Calculations on tetragonal YRu₄P₂ (space group #136) with DFT-r2SCAN yield an avg. Bader vol. (Y) of 14.0 Å^3, an avg. Bader vol. (Ru) of 15.1 Å^3 and an avg. Bader vol. (P) of 14.8 Å^3.

With DFT-r2SCAN, we obtain for monoclinic Pd₈AgAs₂ (space group #12) an avg. Bader vol. (Pd) of 16.6 Å^3, an avg. Bader vol. (Ag) of 16.2 Å^3 and an avg. Bader vol. (As) of 13.4 Å^3.

Calculations on orthorhombic Y₂AlS (space group #63) with DFT-r2SCAN yield an avg. Bader vol. (Y) of 17.2 Å^3, an avg. Bader vol. (Al) of 29.4 Å^3 and an avg. Bader vol. (S) of 28.7 Å^3.

With DFT-r2SCAN, we obtain for Ba3Pd2Pt7 (space group R-3m) an avg. Bader vol. (Ba) of 21.9 Å^3, an avg. Bader vol. (Pd) of 17.1 Å^3 and an avg. Bader vol. (Pt) of 20.4 Å^3.

With r2SCAN+rVV10, we obtain for orthorhombic Ba₂SmInS₅ (space group #36) an avg. Bader vol. (Ba) of 26.0 Å^3, an avg. Bader vol. (Sm) of 17.9 Å^3, an avg. Bader vol. (In) of 18.0 Å^3 and an avg. Bader vol. (S) of 30.8 Å^3.

Calculations on monoclinic KZnAsSe₃ (space group #11) with r2SCAN+rVV10 yield an avg. Bader vol. (K) of 21.4 Å^3, an avg. Bader vol. (Zn) of 13.8 Å^3, an avg. Bader vol. (As) of 17.9 Å^3 and an avg. Bader vol. (Se) of 33.7 Å^3.

Calculations on rhombohedral Sc₄IrPd₂Ag (space group #166) with DFT-r2SCAN yield an avg. Bader vol. (Sc) of 10.8 Å^3, an avg. Bader vol. (Ir) of 27.7 Å^3, an avg. Bader vol. (Pd) of 24.5 Å^3 and an avg. Bader vol. (Ag) of 24.4 Å^3.

With r2SCAN+rVV10, we obtain for tetragonal MnSbO (space group #129) an avg. Bader vol. (Mn) of 11.5 Å^3, an avg. Bader vol. (Sb) of 32.4 Å^3 and an avg. Bader vol. (O) of 14.3 Å^3.